{"compound": "SnGe3SSe3", "space_group": "Pm", "method": "vdW-DF-cx", "remark": "doubtful: it includes the strain energy of another functional's geometry", "formation energy [eV/atom]": -0.32}
{"compound": "BeCd3Te3Se", "space_group": "R3m, rhombohedral", "method": "r2SCAN-L", "formation energy [eV/atom]": -0.53}
{"compound": "CaLaO4", "space_group": "Cm, monoclinic", "method": "DFT (PBEsol)", "formation energy [eV/atom]": -2.40}
{"compound": "YAgS2", "space_group": "P-421m, tetragonal", "method": "DFT (LDA)", "formation energy [eV/atom]": -1.54}
{"compound": "MnFe2Pd3Ni3", "space_group": "R32, rhombohedral", "method": "hybrid DFT (HSE06)", "formation energy [eV/atom]": -0.24}
{"compound": "LiAgScAlSe4", "space_group": "I-4, tetragonal", "method": "hybrid DFT (HSE06)", "formation energy [eV/atom]": -1.20}
{"compound": "RhCo2Al4", "space_group": "R-3m, rhombohedral", "method": "PET-OMat-S (machine-learned potential)", "formation energy [eV/atom]": -0.61}
{"compound": "MgTi5N6", "space_group": "C2/m, monoclinic", "method": "DFT (r2SCAN)", "formation energy [eV/atom]": -1.84}
{"compound": "CdCuBi4S8", "space_group": "C2/m, monoclinic", "method": "MACE-MPA-0 (machine-learned potential)", "formation energy [eV/atom]": -0.34}
{"compound": "Mo2Rh2Pt5", "space_group": "C2/m, monoclinic", "method": "DFT (r2SCAN)", "formation energy [eV/atom]": -0.28}
{"compound": "Ti5Co4Al", "space_group": "P4/mmm, tetragonal", "method": "MACE-MPA-0 (machine-learned potential)", "formation energy [eV/atom]": -0.38}
{"compound": "PtPd3Se8", "space_group": "C2/m, monoclinic", "method": "DFT (LDA)", "remark": "doubtful: it includes the strain energy of another functional's geometry", "formation energy [eV/atom]": -0.36}
{"compound": "Zn2ZrF8", "space_group": "C2/m, monoclinic", "method": "PET-MAD-S 1.6 (machine-learned potential)", "formation energy [eV/atom]": -3.21}
{"compound": "Rb2TeO2F4", "space_group": "I4/m, tetragonal", "method": "hybrid DFT (HSE06)", "formation energy [eV/atom]": -2.11}
{"compound": "Sc2Ni3Zn", "space_group": "P63/mmc, hexagonal", "method": "hybrid DFT (HSE06)", "remark": "doubtful: it includes the strain energy of another functional's geometry", "formation energy [eV/atom]": -0.45}
{"compound": "Ta4N5", "space_group": "I4/m, tetragonal", "method": "DFT (r2SCAN)", "formation energy [eV/atom]": -1.27}